Crystal, Symmetry, System, Method, Result, experiment
KUBr₆, R-3, -, r2SCAN+rVV10, theoretical density 4.63 g/cm³; energy above the convex hull of competing phases -34 meV/atom; cohesive energy 3.57 eV atom⁻¹, -
CaAl2Si2-type BaMg2As2, P-3m1, -, r2SCAN, theoretical density 4.14 g/cm³; energy above the convex hull of competing phases -122 meV/atom; cohesive energy 3.39 eV atom⁻¹, -
Hf4Al3C6, P63/mmc, -, r2SCAN, theoretical density 9.25 g/cm³; energy above the convex hull of competing phases -1 meV/atom; cohesive energy 7.07 eV atom⁻¹; N(E_F) 0.06 per eV per atom, -
CrSnS₃, R-3, -, r2SCAN+rVV10, theoretical density 4.24 g/cm³; energy above the convex hull of competing phases 65 meV/atom; cohesive energy 4.01 eV atom⁻¹, -
Tl₂ZrI₆, R-3, -, r2SCAN+rVV10, theoretical density 5.78 g/cm³; energy above the convex hull of competing phases 17 meV/atom; cohesive energy 3.09 eV atom⁻¹, -
spinel ZnIn2O4, Fd-3m, -, r2SCAN+U, theoretical density 6.71 g/cm³; energy above the convex hull of competing phases 33 meV/atom, -
defect stannite ZnGa₂Se₄, -, -, r2SCAN, theoretical density 5.14 g/cm³; energy above the convex hull of competing phases 8 meV/atom; cohesive energy 3.23 eV atom⁻¹, ZnGa2Se4 (phase not stated): density 5.21 g/cm³ (defect chalcopyrite structure uncertain)
TiV₄W, F-43m, -, r2SCAN, theoretical density 8.44 g/cm³; energy above the convex hull of competing phases 15 meV/atom; cohesive energy 5.24 eV atom⁻¹; N(E_F) 1.68 per eV per atom, -
orthorhombic perovskite LaYO₃, -, -, r2SCAN+rVV10, theoretical density 6.05 g/cm³; energy above the convex hull of competing phases 11 meV/atom; cohesive energy 7.23 eV atom⁻¹, -
NaInBr4, P212121, -, r2SCAN+rVV10, theoretical density 4.04 g/cm³; energy above the convex hull of competing phases 35 meV/atom; cohesive energy 2.85 eV atom⁻¹, -
CdSnBr₄, C2/m, -, r2SCAN+rVV10, theoretical density 4.86 g/cm³; energy above the convex hull of competing phases 39 meV/atom; cohesive energy 2.69 eV atom⁻¹, -
Mg₃Ir₄Sn, Im-3m, -, r2SCAN, theoretical density 13.15 g/cm³; energy above the convex hull of competing phases 10 meV/atom; cohesive energy 5.01 eV atom⁻¹; N(E_F) 0.29 per eV per atom, -
Ti₃Sn₇O₂₀, Cmmm, -, r2SCAN, theoretical density 6.18 g/cm³; energy above the convex hull of competing phases 30 meV/atom; cohesive energy 5.40 eV atom⁻¹, -
Ag₆ZnSn, Pmm2, -, r2SCAN, theoretical density 9.78 g/cm³; energy above the convex hull of competing phases 35 meV/atom; cohesive energy 2.72 eV atom⁻¹; N(E_F) 0.31 per eV per atom, -
La₂PoI₂, P-3m1, -, vdW-DF3-opt2, theoretical density 6.30 g/cm³; energy above the convex hull of competing phases 32 meV/atom; N(E_F) 0.59 per eV per atom, -
IrNb₁₅N₁₆, Cm, non-spin-polarized, r2SCAN, theoretical density 8.76 g/cm³; cohesive energy 6.77 eV atom⁻¹; N(E_F) 0.159 per eV per atom, -
BaBe(PO₄)F, Cc, -, r2SCAN+rVV10, theoretical density 4.41 g/cm³; energy above the convex hull of competing phases -28 meV/atom; cohesive energy 5.96 eV atom⁻¹, "BaBe(PO4)F (babefphite, P1): density 4.31 g/cm³ (measured specific gravity, natural mineral)"
Mn₂ScO₅, Cmcm, -, r2SCAN, theoretical density 4.28 g/cm³; energy above the convex hull of competing phases 56 meV/atom; cohesive energy 5.64 eV atom⁻¹; N(E_F) 0.13 per eV per atom, -
BaMn(AsO₄)₂, C2/m, -, r2SCAN+U, theoretical density 4.65 g/cm³; energy above the convex hull of competing phases 3 meV/atom, -
α-Mg₂V₂O₇, -, -, r2SCAN, theoretical density 3.39 g/cm³; energy above the convex hull of competing phases -10 meV/atom; cohesive energy 5.75 eV atom⁻¹, Mg2V2O7 (phase not stated): density 3.1 g/cm³ (298 K)
Ca₃AlAs₃, Pnma, -, r2SCAN, theoretical density 3.59 g/cm³; energy above the convex hull of competing phases -30 meV/atom; cohesive energy 3.90 eV atom⁻¹, -
perovskite PrGaO₃, -, -, r2SCAN+rVV10, theoretical density 7.39 g/cm³; energy above the convex hull of competing phases -30 meV/atom, "density 7.399 g/cm³ (perovskite, from unit-cell volume)"
MgZn₂Te₃, Imm2, -, r2SCAN, theoretical density 4.92 g/cm³; energy above the convex hull of competing phases 13 meV/atom; cohesive energy 2.63 eV atom⁻¹, -
NaCl-type GdBi, -, -, r2SCAN, theoretical density 9.36 g/cm³; energy above the convex hull of competing phases -208 meV/atom; cohesive energy 4.24 eV atom⁻¹; N(E_F) 0.11 per eV per atom, -
Gd2NiPtO6, P21/c, -, r2SCAN, theoretical density 9.46 g/cm³; energy above the convex hull of competing phases 0 meV/atom; cohesive energy 5.90 eV atom⁻¹, -